Computed values

C8H9F8N4NiSb (P4/nmm) by r2SCAN+rVV10 -> nearest-neighbour bond length d(C–H) 1.08 Å, nearest-neighbour bond length d(H–F) 1.13 Å, nearest-neighbour bond length d(C–N) 1.34 Å, nearest-neighbour bond length d(Sb–F) 1.88 Å, nearest-neighbour bond length d(Ni–F) 2.06 Å
Ba2 In1 Ir3 Sn4 (P-4m2) by HSE06 -> calculated bandgap 0.0 eV